First-principles data

La3Rh9B2As (No. 164) | r2SCAN | electrons per atom (filled shells, B 2p) 2.3 | band centre from the Fermi level (filled shells, B 2p) -4.37 eV | electrons per atom (filled shells, As 4s) 1.4 | band centre from the Fermi level (filled shells, As 4s) -12.80 eV | electrons per atom (filled shells, As 4p) 3.4 | band centre from the Fermi level (filled shells, As 4p) -4.99 eV
Rh4CuIn3 (No. 123) | r2SCAN | volume 15.5 Å³/atom
Tl2PdBr3F (No. 38) | r²SCAN+rVV10 | hole mass (along c) 0.54 m_e | hole mass (along b) 0.59 m_e | hole mass (along a) 0.60 m_e
Sr3Mn2VO9 (No. 13) | r²SCAN+U | gap slope with pressure -24.1 meV/GPa | theoretical gap slope with log volume 3.69 eV | theoretical least direct gap slope with log volume 3.50 eV | log moment slope with log volume 0.44 | hydrostatic bulk modulus 153 GPa
Cs4Ca3InBr12 (No. 229) | r²SCAN+rVV10 shifted to the HSE06 gap | direct absorption at 589 nm 0.00 per μm | efficiency of an ideal solar cell 0.5 μm thick by direct absorption 2.4 %
C6H4AgNO2 (No. 14) | r²SCAN+rVV10 | theoretical least direct gap 2.35 eV
MgFeRhO4 (P4122) | r²SCAN+U | Neel temperature 50 K | mean field temperature 71 K | Curie Weiss temperature -71 K | magnon bandwidth 9.7 meV | fastest magnon speed 2.7 km/s
CaZr4Se8 (No. 166) | r²SCAN+rVV10 | field gradient Vzz (Ca) -0.35 ×10²¹ V/m² | field gradient's asymmetry (Ca) 0.00 | quadrupole coupling size (Ca) 0.347 MHz | highest NQR line (Ca) 0.074 MHz
Rb4HgPu3S8 (No. 166) | r²SCAN+rVV10 | formation energy -1.62 eV/atom
Cs3NbCl8 (No. 186) | r²SCAN+rVV10 | formation energy -1.97 eV/atom
Mg2WPt9 (No. 123) | r2SCAN | interband ε2 (0.5 eV) 54 | interband ε2 (0.75 eV) 55 | interband ε2 (1 eV) 51 | interband ε2 (1.25 eV) 37 | interband ε2 (1.5 eV) 44 | interband ε2 (2 eV) 42
CeZrSe4 (No. 12) | r²SCAN+rVV10 shifted to the HSE06 gap | theoretical onset above band gap 0.38 eV | onset of direct absorption at 10 per μm 2.26 eV | direct absorption at 589 nm 5.0 per μm | efficiency of an ideal solar cell 0.5 μm thick by direct absorption 19.5 %
perovskite LaInO3 | r2SCAN | electrons per atom (filled shells, In 5p) 0.7 | band centre from the valence band top (filled shells, In 5p) -2.67 eV | electrons per atom (filled shells, O 2p) 4.9 | band centre from the valence band top (filled shells, O 2p) -1.52 eV
Hf2NiAs2 (P63/mmc) | r2SCAN | permittivity at 633 nm (ε1) 3.8 | permittivity at 633 nm (ε2) 24
MgGeTe2 (R-3m) | r²SCAN+rVV10 | shear modulus 33.1 GPa | Young's modulus 82.1 GPa | Poisson ratio 0.24 | density 5.52 g/cm³ | hydrostatic bulk modulus 53.0 GPa | universal anisotropy index 0.45
Ag5BiSe4 (No. 12) | r2SCAN | electrons per atom (filled shells, Ag 4d) 9.8 | band centre from the valence band top (filled shells, Ag 4d) -4.17 eV | electrons per atom (filled shells, Bi 6s) 2.0 | band centre from the valence band top (filled shells, Bi 6s) -10.92 eV | electrons per atom (filled shells, Bi 6p) 2.3 | electrons per atom (filled shells, Se 4p) 4.8